Computed values

Task: estimate the evGW0@r2SCAN result for MgIn2SnO6 [P-3m1] (at the lattice parameters of MgGa2SnO6).
Answer: calculated energy gap 2.74 eV